Computed values

| Formula | Case | Method | Remark | Shortest bond from adsorbate Cl to surface Hf [Å] | Shortest bond from adsorbate Ga to surface F [Å] | Largest change in Ga-Cl bond length on adsorption [Å] |
|---|---|---|---|---|---|---|
| GaCl3 adsorbed on fluorinated monoclinic HfO2(-111), with 18.3 F per nm² | coverage 0.76 per nm², intact | r2SCAN+rVV10 | the surface is metastable, as it has a lower form; a bond of the surface opens | 2.80 | 1.97 | 0.140 |